Q: What does r2SCAN+rVV10 give for P42/nmc-phase HfO₂ whose cation sites are 6.25% Ta and whose anion sites are 3.12% N (stress-free, one quasi-random Hf30Ta2O62N2 cell) (remark: the tetragonal cell is distorted, and is tetragonal only on average)?
A: The effective coordination number of Ta is 5.0, the mean bond length of Ta is 1.975 Å, the effective coordination number of Hf is 6.5, the mean bond length of Hf is 2.129 Å, the effective coordination number of O is 3.2 and the mean bond length of O is 2.121 Å.

Q: What does r2SCAN+rVV10 give for the anatase polymorph of TiO₂ with 4 Al and 4 Ta incorporated substitutionally at Ti sites for every 8 formula units (lowest arrangement found, stress-free, space group P2/c) (remark: not checked against measurements)?
A: The effective coordination number of Ta is 5.9, the largest displacement of Ta from its ideal site is 0.10 Å and the largest displacement of O from its ideal site is 0.05 Å.

Q: What does r2SCAN+rVV10 give for Sc-Ta co-doped m-Hf₀.₅Zr₀.₅O₂ (P21/c), 12.5 cat% Sc and 12.5 cat% Ta (stress-free, one quasi-random Hf12Zr12Sc4Ta4O64 cell)?
A: The effective coordination number of Ta is 6.6, the mean bond length of Ta is 2.041 Å, the effective coordination number of O is 3.4 and the mean bond length of O is 2.119 Å.

Task: estimate the r2SCAN+rVV10 result for antipolar orthorhombic (Pbca) Hf0.5Zr0.5O2 with Y on 6.25% of the cation sites and Ta on 6.25% of the cation sites (stress-free, one quasi-random Hf14Zr14Y2Ta2O64 cell).
Answer: effective coordination number of Ta 6.8, mean bond length of Ta 2.052 Å, effective coordination number of O 3.4 and mean bond length of O 2.137 Å